* Q³ α-cristobalite SiO₂(101) surface (4.9 SiOH nm⁻²), band of the bend of CH bonded to two C and Hf (mixed with the C-C stretch of CH bonded to two C and Hf; the highest in wavenumber of 5 such; 2 modes per cell) at the reacting site before the step O-Hf(C5H5)(OH)2* + H2O → O-Hf(OH)3* + CpH (earlier: HfCp(NMe2)3 binds at O-H and loses NMe2 as HNMe2, then H2O replaces the grafted group's NMe2 with OH, releasing HNMe2 (twice)), cell area 1.6 nm²: DFT (PBEsol) (remark: such values missed their lab check in r2SCAN+rVV10) harmonic wavenumber (intensity-weighted mean) 1424 cm-1